DFT results

rubidium scandium oxide (RbScO$_{2}$) (space group R-3m) | BEEF-vdW | formation energy from the elements -2.70 eV/atom
CuZn3Po4 (space group P-43m) | r²SCAN+rVV10 | volume per atom 30.0 Å^3/atom
O center in Al$_{46}$In$_{2}$N$_{48}$ | VASP (PBEsol, Makov-Payne) | energy depth of the (+/−) defect level -0.278 eV | photoionization energy 1.20 eV
La-Pt compound La$_{3}$Pt$_{2}$ (space group Pm-3m) | r²SCAN+rVV10 | volume per atom 33.9 Å^3/atom
+1.5%-strained H$_{3}$CO–Si(O)(O)–S–Si–H dimer structure | DFT (PBE) | destabilisation due to strain and steric congestion 0.44 eV per dimer | E$_{ion}$ 4.32 eV
barium rhodium germanide (BaRh$_{4}$Ge$_{4}$) (space group I4/m) | DFT (r2SCAN) | density ρ 8.21 g/cm3 | decomposition energy ΔE$_{d}$ (compound minus competing phases) 105 meV atom⁻¹ | atomization energy per atom 4.97 eV/atom | electronic DOS g(E$_{F}$) 0.35 per eV per atom
NbC/13 ML AlN/GaN at −2.4% strain with In in channel monolayer 4 | DFT (PBEsol) (remark: planes in order from the GaN) | sheet concentration N$_{s}$ 22.9 10¹²/cm² | ⟨Φ$_{B}$⟩ 2.09 eV | smallest out-of-plane buckling of a nitride atomic layer 0.60 Å | 2DEG depth 7.89 Å | subband energy separation 1.17 eV
4H-SiC, doped with 10^20.25 cm⁻³ Al, grown at 2200 °C with anion share 1 | VASP (PBEsol with hybrid band edges) | log₁₀ of the valence-band hole concentration in cm⁻³ 17.90 | acceptor depth 0.354 eV | log₁₀(compensating charge density/cm⁻³) 17.99 | supersaturation Δμ -0.0853 eV
zinc beryllium sulfide (ZnBeS$_{2}$) (space group I-42d) | DFT (r2SCAN) | ε$_{∞}$ (r2SCAN) 5.23
Be$_{2}$Al$_{3}$As$_{3}$I$_{4}$ (space group C222$_{1}$) | r²SCAN+rVV10 | density ρ 4.23 g/cm3 | decomposition energy ΔE$_{d}$ (compound minus competing phases) 32 meV atom⁻¹ | atomization energy per atom 3.43 eV/atom
Rb-Lu-In compound RbLu$_{4}$In$_{5}$ (space group P4/mmm) | DFT (PBE) | volume per atom 28.2 Å^3/atom
barium hydroxide iodide (Ba(OH)I) (space group Pnma) | r²SCAN+rVV10 | density ρ 4.75 g/cm3 | decomposition energy ΔE$_{d}$ (compound minus competing phases) -66 meV atom⁻¹ | atomization energy per atom 4.31 eV/atom